First-principles data

Formula & Symmetry & System & Method & Remark & Result \\
\hline
hexagonal aluminum nitride & P63mc & arsenic on a nitrogen site at an I1-type (0001) stacking fault, q = 0 & r2SCAN & not checked against measurements & segregation energy (on the site nearest the fault plane, negative if bound) -0.252 eV; change in the fault energy per 1% of sites (estimated for a dilute random solution) -0.9 mJ/m² \\
H2O adsorbed on fluorinated anatase TiO2(001), with 4.7 terminal F per nm² & - & adsorbed as the whole molecule, 0.78 per square nanometre & r²SCAN+rVV10 & the real surface's reconstruction is left out & deformation energy of the surface 0.80 eV; deformation energy of the adsorbate 0.01 eV; interaction energy of the deformed adsorbate and surface -1.85 eV; nonlocal dispersion term of the adsorption energy -0.18 eV; zero-point energy change on adsorption 0.12 eV; highest harmonic wavenumber of the adsorbate 3665 cm-1 \\
gaseous B(AsH3)⁻ & - & triplet, in loosely held pieces, anion of: (arsine)boron & ωB97X-D3(BJ) & - & zero-point energy 0.547 eV; lowest harmonic wavenumber 182 cm-1; highest harmonic wavenumber 2209 cm-1 \\
monoclinic hafnium oxide & P21/c & W dopant on a Hf site (W_Hf), charge -2, spin 1, about C1 symmetry, nucleus: O with 3 Hf at 2.06 to 2.13 Å, 2.8 Å from the atom with the most spin & PBEsol on HSE06 geometries & this charge is never the stable one & isotropic ¹⁷O hyperfine coupling a -12.4 MHz; axial ¹⁷O hyperfine coupling b (A∥ = a + 2b) -1.33 MHz; quadrupole coupling eQVzz/h of ¹⁷O 0.68 MHz; net spin on the atom (in its Voronoi cell) 0.037 electrons \\
YAG (Y3Al5O12) & Ia-3d & Si on Al's site, on the 24d site with 4 O neighbours at a mean 1.77 Å & HSE06 & - & distance from the Si atom to its nearest neighbour, O (charge +1) 1.64 Å; displacement of the Si atom from the lattice site (charge +1) 0.00 Å; distance from the Si atom to its nearest neighbour, O (charge 0) 1.64 Å; displacement of the Si atom from the lattice site (charge 0) 0.02 Å \\
germanium-I & - & B–Sn complex (B_Ge–Sn_Ge), at the measured lattice, charge -1, C3v symmetry, local vibrational mode: the highest of 2, 2-fold degenerate & RPBE & - & harmonic wavenumber (64-site cell, one k-point) 582 cm-1 \\
amorphous phosphosilicate with a 1:8 phosphorus-to-silicon atom ratio (represented by Si32P4O74) & - & reaction P-O + H2O → P-OH + H-O of one molecule with one P-O bond, min. found across such bonds & r²SCAN on r²SCAN+rVV10 geometries & barely checked against measurements; the glass is a bond-switching model; probably about 0.2 eV too low, to judge by coupled cluster on molecules; a higher saddle may lie on the way; the H passes by way of another atom & transition-state energy (relative to the free gas and the empty glass) 0.90 eV \\
electron-impact ion-pair formation from gas-phase AsCl3 giving AsCl2⁺ and Cl⁻ & - & - & CCSD(T)//ωB97X-D3(BJ) & not checked against measurements & thermochemical threshold energy at 0 K 8.21 eV \\
RhAl & Pm-3m & 0.2 at.% excess Rh & RPBE + dilute-defect thermodynamics & the same calculation in r2SCAN missed its lab check on diffusion in compounds & effective activation energy at 300 °C of diffusion by the Al vacancy, formation plus migration 1.94 eV; effective activation energy at 300 °C of diffusion by the Rh vacancy, formation plus migration 4.68 eV; effective activation energy at 300 °C of diffusion by the Al antisite-vacancy pair, formation plus migration 8.87 eV; effective activation energy at 300 °C of diffusion by the Rh antisite-vacancy pair, formation plus migration 2.78 eV; effective activation energy at 300 °C of diffusion by the divacancy, formation plus migration 3.51 eV; effective activation energy at 300 °C of diffusion by the Rh interstitial, formation plus migration 6.24 eV \\
diamond cubic silicon & - & substitutional Ta (Ta_Si) & r2SCAN & the spin is unsure & unpaired electrons (charge +1) 0.0; unpaired electrons (charge 0) 1; unpaired electrons (charge -1) 2; local moment on the Ta atom (charge 0, in its PAW sphere) 0.55 μB; local moment on the Ta atom (charge -1, in its PAW sphere) 0.96 μB \\
free-standing 1T-HfSe2 monolayer with Hf at the Se site & - & - & HSE06 & the same atoms are lower as another defect; the spin is unsure; may be a broken-symmetry spin state; such sites, shapes and spins missed their lab check & net spin moment (charge 0) 0.0 μB \\
a-InGaZnO4 obtained at a quenching rate of 270 K ps⁻¹ & - & O atom (bonded to 3 In and 1 Zn; 3.12 Å from the defect) at interstitial H (charge -1; as a hydroxyl; nearest metals Zn at 2.6 Å, In at 2.7 Å, In at 2.7 Å, In at 2.7 Å and In at 2.9 Å) & r2SCAN & not checked against measurements; a learned potential made the glass; it may ionize in a larger cell; metals trap two of the electrons, and in HSE06 such forms are almost never as stable as charge +1; without the cell's charged background, about 0.2 eV higher per unit of positive charge; with the core hole its sign may differ & initial-state O 1s binding-energy shift (relative to its element's mean in the defect-free film) -0.06 eV; initial-state O 1s binding-energy shift (relative to the same atom without the defect) -0.23 eV \\
bare Ru(0001) versus methylated amorphous SiO2 (a model of SiOCH), with 2.8 Si-CH3 and 1.4 OH per nm² & - & initial uptake of tricarbonyl(trimethylenemethane)ruthenium after the inhibitor thiophene (100 Pa; a layer with a one-molecule gap in each cell wherever it stays), precursor at 10 Pa & transition-state theory on rev-vdW-DF2//r²SCAN+rVV10 (no better than guessing on published processes) & this method missed its lab check on sticking probabilities; first steps on ideal surfaces, not a film's selectivity; one patch of a glass that a learned potential made; the slab may have a lower form; this approach missed its lab check on selectivity; uptake on Ru(0001) is rough; uptake on SiOCH may be too low & log10 of the uptake rate on Ru(0001) over that on SiOCH (150 °C) 9.7 \\
a-InGaZnO (In:Ga:Zn = 2:1:2) with one O atom replaced by N & - & O site with Ga–O = 1.90 Å and In–O = 2.04, 2.11 Å before defect formation & DD-PBE0 & a learned potential made the glass; not checked against measurements, and a related check on crystals missed; a single hole may be bound too weakly; one site in one model & effective correlation energy U -0.54 eV \\
SiH2I2 adsorbed at the Si-terminated (011) face of MnP-structured RhSi, with axes b < a < c & - & - & rev-vdW-DF2 & this method missed its lab check; some starts fell apart, so it may be short-lived & adsorption energy (negative if bound) -0.77 eV; formation energy (against HI(g), SiH4(g) and H2(g)) -2.11 eV \\
amorphous In-Ga oxide (In:Ga = 1:1) & - & O atom (bonded to 2 In and 1 Ga at 1.93 to 2.13 Å), defect-free, quenched sample 3 & HSE06 on r²SCAN geometries & such values missed their lab check; a learned potential made the glass & quadrupole coupling C_Q of ¹⁷O 5.89 MHz \\
Mo/TaN/Mo via interface, bcc Mo(110) on both sides, with 11 atomic planes of Ta-terminated rock-salt TaN(111) & - & films in order from the bottom, supercell of 6/5/6 surface cells, strained ≤ 0.9% to match, close-packed rows of each film at 19° then 19° to those of the film below & r²SCAN + Landauer transport & this method missed its lab check on sharp joins of pure metals; an idealized interface & specific resistance 2.69 fΩ m²; mean electron reflection probability 76.0 %; Landauer conductance per area 0.2820 ×10¹⁵ S/m² \\
gaseous Mo(CO)(CNMe) & - & name: carbonyl(methyl isocyanide)molybdenum & B2GP-PLYP-D3(BJ)//ωB97X-D3(BJ) & the singlet is spin-contaminated, so the true gap is probably about twice this; a ground state's spin is unsure & electronic energy of the singlet relative to the triplet 0.14 eV \\
tetragonal BaTiO3 & P4mm & Cl on O's site, on the 1b site with 2 Ti neighbours at a mean 2.05 Å & r2SCAN & the perfect host is probably unstable at 0 K & Bader charge of the Cl atom (defect charge +1) -0.73 e \\
clean GaAs(110) & - & C atom (bonded to 3 H and O) of intact adsorbed MeOH, θ = 0.74 nm⁻² & r²SCAN ΔSCF on r²SCAN+rVV10 geometries & not checked against measurements & initial-state part of the C 1s shift (relative to C bonded to 3 H and O in gaseous MeOH) 1.41 eV \\
gaseous BiMe2 & - & name: dimethylbismuth & CCSD(T)//ωB97X-D3(BJ) & not checked against measurements & vertical ionization energy 7.15 eV; vertical electron affinity 0.80 eV; adiabatic electron affinity 0.93 eV; anion vertical detachment energy 0.89 eV \\
the gas-phase ligand exchange SiHCl3 + Al(N(CH3)2)3 → SiHCl2N(CH3)2 + Al(N(CH3)2)2Cl & - & - & PW6B95-D3(BJ)//ωB97X-D3(BJ) & not checked against measurements & reaction enthalpy at 298 K -65.3 kJ/mol \\
α-germanium telluride & R3m & Mg dopant on a Ge site (Mg_Ge) & DD-RSH-CAM & this method missed its lab check & only stable charge 0.00 e \\
zinc-blende gallium phosphide & - & In dopant on a Ga site (In_Ga), charge state q = 0 & HSE06 (partly with r²SCAN force constants) + T-matrix & not checked against measurements & resonant phonon-scattering frequency 2.3 THz \\
single gas-phase pair of neutral N and P atoms & - & lowest-energy spin-unrestricted solution found & scalar-relativistic r²SCAN & - & net number of unpaired spins (0.1 Å apart) 4; net number of unpaired spins (0.125 Å apart) 2; net number of unpaired spins (0.15 Å apart) 2; net number of unpaired spins (0.2 Å apart) 2; net number of unpaired spins (0.25 Å apart) 2; net number of unpaired spins (0.3 Å apart) 2 \\
B2 RuGa & - & no grain boundaries, completely diffuse surface scattering, orientation average & r²SCAN + a Boltzmann size-effect model & not checked against measurements; its bulk resistivity comes from a calculation that missed its lab check & thin-film resistivity at 295 K (5 nm thick) 16.1 μΩ cm; thin-film resistivity at 295 K (10 nm thick) 13.1 μΩ cm; thin-film resistivity at 295 K (20 nm thick) 11.6 μΩ cm; thin-film resistivity at 295 K (50 nm thick) 10.8 μΩ cm \\
aqueous half-reaction [RuO(OH)4] + H2O + 2 H⁺ + 2 e⁻ ⇌ [Ru(OH)4(H2O)2] & - & - & ωB97M-V/SMD//B3LYP-D4 with 12 explicit outer waters & the method's mean absolute error on like measurements is 0.19 V; a structure keeps a stray imaginary mode & standard reduction potential vs SHE 1.45 V \\
Ru(0001)-(2×2) with 0.25 ML of O in hcp sites & - & C atom (bonded to 4 C) of intact adsorbed tBuCOOH, θ = 0.99 nm⁻² & PBEsol ΔSCF on r²SCAN+rVV10 geometries & not checked against measurements; the hole is probably overscreened in this small cell & core-level C 1s binding-energy shift (relative to C bonded to 4 C in gaseous tBuCOOH, after adding the adsorbate-free surface's work function) -0.48 eV \\
amorphous In-Zn oxide (In:Zn = 1:1) & - & nearest metal to an H on metal at interstitial H (charge -1) & r²SCAN ΔSCF & not checked against measurements; a learned potential made the glass; without the cell's charged background, about 0.2 eV higher per unit of positive charge; some sites include a lasting rearrangement of the glass; most sites probably have a lower form & core-level In 3d binding-energy shift (relative to its element's mean in the defect-free film, mean over 6 sites where that is In) -0.09 eV; core-level In 3d binding-energy shift (relative to its element's mean in the defect-free film, lowest of 6 sites where that is In) -0.43 eV; core-level In 3d binding-energy shift (relative to its element's mean in the defect-free film, highest of 6 sites where that is In) 0.41 eV \\
zinc at the Σ17 (410)[001] symmetric tilt boundary in face-centered cubic copper & - & area per solute atom of 0.79 nm² & RPBE & only its sign in r2SCAN was checked against measurements & Rice-Wang change in the work of separation per solute atom (negative if embrittling) (solute left where the cleavage finds it) -0.04 eV \\
Cl at the coincidence-site interface formed by Mo(110) and wurtzite-type AlN(000-1) with N termination & - & most favorable segregation site, 1 solute per 0.84 nm², supercell with 6:5 surface cells, rotation angle 19.5°, in-plane strains in AlN of 1.4% and -0.6% & r2SCAN & an idealized interface, with no sites tried inside the AlN & shortest Cl-Mo distance from the solute 2.45 Å; shortest Cl-N distance from the solute 2.79 Å; shortest Cl-Al distance from the solute 2.82 Å; Bader charge of the Cl solute -0.78 e; Voronoi volume of the Cl solute 15.1 Å³ \\
splitting of the Si–Br bond in Si(SiH3)3–Br (a cluster mimicking Si after halogen-based etching) on reaction with HF under aqueous conditions & - & extra explicit waters: 3, etchant: 1 M, mechanism: associative & DLPNO-CCSD(T)/CBS//B3LYP-D4 plus ωB97M-V/SMD solvation & this method missed its lab check; the change with temperature is unreliable; rough, as its top isn't a saddle & log10 of the Eyring rate per bond in s⁻¹ (80 °C, 1 mol/L of etchant) 4.1 \\